First-principles data

| formula | space group | system | theory | remark | result |
|---|---|---|---|---|---|
| LaYAgAl | P4mm | (110) surface, 7.6 Å film | r²SCAN | - | γ_surf 1.0 J/m^2 |
| Pt2Ni5 | C2/m | (001) surface, 11.3 Å film | MEAM (force field) | - | γ_surf 1.8 J/m^2 |
| rhombohedral CoNi₃Cu₄ | R3m | (112̄0) surface plane, t_film = 4.9 Å | r²SCAN | - | average nearest-neighbor distance 2.387 Å; separation of the film's two opposite outermost atomic planes 3.634 Å; closest atom–atom distance 2.356 Å |
| θ-TaN | - | Ta-site Re, site fraction 1/18 | r²SCAN | - | lattice parameter a 2.933 Å; c 2.877 Å; ⟨d_NN⟩ (dopant site, 6-fold coordination) 2.214 Å; volumetric strain based on volume per atom -0.507 % |
| triclinic Co₅Ni₂Al₇ | P1̄ | neutral vacancy on the Ni sublattice, 28-atom cell, μ_i = μ_i(pure element) | GGA-PBEsol | doubtful: it relaxed to a cell whose proportions differ from the given one's by over 8% | ΔE_f 1.0 eV |
| tetragonal ZrPd₂Au | I4/mmm | - | PET-MAD-S 1.6 (machine-learned potential) | - | volume per atom 17 Å3/atom |
| monoclinic Mg₄CdHg₅S₂Se₈ | Pm | - | r²SCAN | - | density 5.782 g/cm^3; average nearest-neighbor distance 2.589 Å; lattice parameter a 7.386 Å; cell length b 4.271 Å; c 17.55 Å; conventional-cell β 98.03 degrees |
| NbMnFeAl | F-43m | (110) surface, 4.2 Å film | DFT-LDA | - | vacuum work function 4.6 eV |
| orthorhombic GaAlSb₂ | Pca2₁ | - | HSE | doubtful: it includes the strain energy of another functional's geometry | formation enthalpy -0.1 eV atom⁻¹ |
| CaAgGa4 | C2/m | - | GGA-PBEsol | - | formation enthalpy -0.3 eV atom⁻¹ |
| monoclinic Co₂Pd₂PtMn₄ | C2/m | - | optB88-vdW | - | net magnetic moment μ 1.8 Bohr magnetons per atom |
| monoclinic Pb₄Se₃Te | P2₁/m | (001) surface plane, t_film = 10.1 Å | HSE | - | calculated E_g 1.5 eV |
| trigonal CoPtF₆ | P3̄1c | - | HSE | - | calculated width of the largest electronic gap close to E_F 3.135 eV; calculated energy gap between occupied and unoccupied states 3.135 eV; largest on-site spin moment 2.722 μ_B |
| tetragonal Fr₂NiH₄ | I4/mmm | - | HLE17 | - | conduction-band effective mass 0.61 mₑ |
| orthorhombic Y₂PtZn₃ | Pmm2 | Zn-site In (next to 2 Pt and 1 Zn), site fraction 1/24 | PET-OMat-S (machine-learned potential) | - | substitution energy 0.3 eV |
| monoclinic FeSbTe | P2₁/c | (001) surface plane, t_film = 5.9 Å | GGA-PBEsol | - | average nearest-neighbor distance 2.538 Å; separation of the film's two opposite outermost atomic planes 4.086 Å; closest atom–atom distance 2.470 Å |
| La3PdGa3Ge2 | P-62m | - | SCAN+rVV10 | doubtful: it includes the strain energy of another functional's geometry | formation enthalpy -0.9 eV atom⁻¹ |
| Sr2NiCu | R3m | (11-20) surface, 8.3 Å film | r2SCAN+rVV10 | - | vacuum work function 2.8 eV |
| PdAuAg | C2 | - | optB88-vdW | - | N(E) within ~0.2 eV of E_F 0.326 states/eV per atom |
| tetragonal MgHg₂Zn₂Te₅ | I4̄m2 | - | PET-OMat-S (machine-learned potential) | - | volume per atom 33 Å3/atom |
| monoclinic Pt₂SSe₂Te | P2₁ | - | r²SCAN | - | conduction-band effective mass 0.63 mₑ |
| Mg2Cd2ZnS5 | Cm | Ga substituting for Cd (site 1 of 2), 25% Ga | HSE | - | calculated width of the largest electronic gap close to E_F 2.620 eV; calculated energy gap between occupied and unoccupied states 0.000 eV |
| cubic MgZrIrIn | F4̄3m | (110) surface plane, t_film = 6.9 Å | HSE12s | doubtful: the k-mesh, or the interpolation on it, may be too coarse | vacuum work function 3.8 eV |
| monoclinic In₂Ga₂S₃Se | Cm | two-dimensional (2D) nanosheet, N = 2 layers | HSE06@PBE | doubtful | electron affinity χ 4.2 eV |
| tetragonal FePt₂Ni | P4/mmm | Ni-site Ag, site fraction 1/8 | N12 | - | N(E) within ~0.4 eV of E_F 1.040 states/eV per atom; near-E_F spin polarization -53.55 %; net spin magnetisation per cell 35.18 μ_B; largest on-site spin moment 2.982 μ_B |
| SiSe2 | P-4m2 | sheet, 1 layer | SCAN+rVV10 | - | calculated smallest valence-to-conduction band gap at the same k-point 1.940 eV |
| tetragonal Y₃Au₂Ga | P4/mmm | - | HISS | - | calculated E_g 0.0 eV |
| tetragonal MgScHfFe | P4mm | (110) surface plane, t_film = 8.6 Å | HSE12+SOC | - | N(E) within ~0.2 eV of E_F 0.298 states/eV per atom |
| tetragonal Mg₅Pd | P4/mmm | neutral vacancy on the Mg sublattice (site 2 of 3), 24-atom cell, Pd-rich growth conditions | MACE-MPA-0 (machine-learned potential) | - | ΔE_f 1.2 eV |
| beta-Y₂Si₂O₇ | - | O-site Br (site 1 of 3), site fraction 1/21 | GGA-PBEsol | - | net spin magnetisation per cell 1 μ_B; largest on-site spin moment 0.064 μ_B |
| tetragonal La₂Ag₃CuSn₄ | P4̄m2 | neutral vacancy on the Sn sublattice (site 3 of 3), 30-atom cell, μ_i = μ_i(pure element) | mBEEF | doubtful: it includes the strain energy of another functional's geometry | ΔE_f 1.6 eV |
| tetragonal LiAg₃Cl₄ | I4̄2m | - | r²SCAN | - | formation enthalpy -0.9 eV atom⁻¹ |